Task: estimate the transition-state theory on optB88-vdW//r2SCAN+rVV10 (no better than guessing on published processes) result for the initial uptake of Mo(CO)6 with no inhibitor on Si0.5Ge0.5(100), with OH on each dimer's Si and H on its Ge, on alternate sides of the row versus amorphous SiO2 with 4.1 OH per nm² (precursor partial pressure 10 Pa) (remark: r2SCAN+rVV10 missed its lab check on sticking probabilities; first steps on ideal surfaces, not a film's selectivity; one patch of a glass that a learned potential made; the slab has a lower form; this approach missed its lab check on selectivity).
Answer: decadic logarithm of the precursor uptake rate on hydroxylated SiGe divided by that on SiO₂ at 150 °C -4.7, decadic logarithm of the precursor uptake rate on hydroxylated SiGe divided by that on SiO₂ at 250 °C -3.8 and decadic logarithm of the precursor uptake rate on hydroxylated SiGe divided by that on SiO₂ at 350 °C -3.1